DFT results

L12 Ni3Pt (Pm-3m) by DFT (PBEsol) -> V/N 12 Å^3/atom
As4BeGeHgSi (P2), 2/2 superlattice by DFT (r2SCAN) -> V/N 22 Å^3/atom
V4InGaC2 (P-3m1), 2 + 2 superlattice by DFT (r2SCAN) -> V/N 13 Å^3/atom
ordered Mg0.5Cd0.5S (I-42d) by SOGGA -> V/N 23 Å^3/atom
Mg5Cd5Y2 (Pmma), 2 + 2 superlattice by DFT (r2SCAN) -> V/N 23 Å^3/atom
Nb2Pt3Ru (R-3m) by PET-OMat-S (machine-learned potential) -> V/N 17 Å^3/atom
Bi2GeZr6 (P-6) by GAM (remark: doubtful: it relaxed to a cell whose proportions differ from the given one's by over 8%) -> V/N 23 Å^3/atom
Br4H2LuSc (P-6m2), 1/1 superlattice by PET-OMAD-S+D3(BJ) (machine-learned potential) -> V/N 19 Å^3/atom
Ti3V3MoFe (R-3), 2 + 2 superlattice by MACE-MPA-0 (machine-learned potential) (remark: doubtful: it relaxed to a cell whose proportions differ from the given one's by over 8%) -> V/N 14 Å^3/atom
Au2Cr3V3 (R32), 1/1 superlattice by DFT (PBEsol) (remark: doubtful) -> V/N 13 Å^3/atom
CoNi (P4/nmm), 2/2 superlattice by DFT (PBEsol) -> V/N 10 Å^3/atom
CdZn5Se6 (R3) by DFT (r2SCAN) -> V/N 24 Å^3/atom